formula & space group & system & functional & calculated bandgap [eV] & measured \\
\hline
chalcopyrite CdGeP2 & I-42d & -1% biaxial strain in the (110) plane & r2SCAN+D3(BJ) & 1.31 & unstrained CdGeP2 (chalcopyrite, I-42d): band gap = 1.72 eV \\
orthorhombic Al$_{3}$NP$_{2}$ & C222 & - & r2SCAN+SOC & 0.45 & - \\
orthorhombic Pd$_{5}$Ta & Cmmm & (010) in-plane biaxial strain of +1.6% & PBEsol+DMFT & 0.00 & - \\
Al5P3As2 & R3m & +2.4% biaxial strain in the (0001) plane, other dimensions held & SCAN0 & 2.99 & - \\